Simulation summary

compound	symmetry	case	method	remark	result
CaSi	No. 63	interstitial silicon	RPBE	the same calculation in r2SCAN missed its lab check on diffusion in compounds; a lower path may exist	diffusion barrier along [001] with the lowest metastable state along the pathway as the energy zero 0.22 eV
hydroxylated monoclinic ZrO2(-111), with 4.5 bridging OH per nm²	-	H2 adsorbed on a full inhibitor layer of (dimethylamino)trimethylsilane (bound by SiMe3(NMe2) + H* → SiC3H9* + C2H7N; 3.0 per nm²), 1.33 nm² cell	rev-vdW-DF2//r2SCAN+rVV10	r2SCAN+rVV10 missed its lab check on layers' densities and losses	molecular adsorption energy (negative if bound) -0.04 eV
4H-SiC	-	tungsten dopant on a silicon site, on the quasi-cubic site of Si, net spin 0 μB at charge +2 and 1 μB at charge +1	hybrid DFT (HSE06)	such energies were too low in their lab check	vertical PL energy, conduction band electron captured by the defect at q = +2 1.78 eV; Franck-Condon photoionization energy for electron release from charge +1 2.44 eV; vertical emission energy for radiative capture of a hole by the defect in charge state +1 0.70 eV; vertical absorption energy for exciting a valence band electron to the defect at charge +2 1.36 eV
bare Pnma-NiSi(010) (shortest cell edge along b)	-	C atom (bonded to 2 H, N and C) of intact adsorbed HNEtMe, coverage 0.89 per nm²	r2SCAN on r2SCAN+rVV10 geometries	the thin slab distorts; the surface is metastable, as it has a lower form	Bader effective charge of carbon in the ground state 0.32 e; Bader charge on C in the core-hole state, including the charge of the hole -0.81 e; ΔN_Bader of the adsorbate (core-hole state minus ground state, overestimates charge transfer) 0.33